{"compound": "La4BiTe2S", "space_group": "P2/m", "method": "r2SCAN+rVV10", "unscreened Drude plasma frequency ħω_p [eV]": 2.76, "unscreened plasma energy (minimum over polarisation directions) [eV]": 2.38, "energy of the lowest plasmon mode [eV]": 10.95, "solar absorptance of an opaque sample [%]": 61, "daylight transmission at 10 nm thickness [%]": 59, "hyperbolic bandwidth [eV]": 0.00}